First-principles data

With PBEsol, we obtain for CuRhAl (P3m1, #156) a mass density of 8.093 g/cm³, a ⟨d_NN⟩ of 2.519 Å, an a-axis length of 2.755 Å, a lattice parameter c of 6.037 Å and a mean distance between the copper site and the 12 closest atoms of 2.675 Å.

With PBE, we obtain for PtCu4Al2 (R3m, #160) a density of states N(E) averaged over approximately E_F ± 0.2 eV of 0.333 states/eV per atom.

Calculations on KMgNiO6I (P312) with r²SCAN yield an electron effective mass m* of 0.70 m0.

With MACE-MPA-0 (machine-learned potential), we obtain for Li2MnV3O8 (R3m, #160) (remark: without LO-TO splitting) a highest-frequency Γ mode without LO–TO splitting of 628 cm-1.